First-principles data

Within optB88-vdW, FePt2Ni2 (11-20) [#160] (9.3 Å thick) is found to have a work function Φ of 4.5 eV.
RuBiSb (010) [#14] (13.6 Å thick) was studied in DFT (PBEsol) (remark: doubtful), where its work function Φ equals 4.5 eV.
Within DFT (r2SCAN), a slab model of the (11-20) surface of RbTeF6 (approximately 8 Å thick, indexed in the ordered unit cell, with Br on the outermost F sites) is found to have a work function Φ of 7.0 eV.
Within HSE12s, hexagonal Laves phase ZrV2 (10-10) (8.9 Å thick) is found to have a work function Φ of 3.6 eV.